{"formula": "HfCu₃Se₄", "sg": "P4̄3m, No. 215", "xc": "r2SCAN+SOC", "ΔH_f [eV/atom]": -0.63}
{"formula": "SiH3Cl", "sg": "Cmc21", "case": "at 4 GPa", "xc": "DFT (LDA)", "calculated lowest direct bandgap [eV]": 4.541}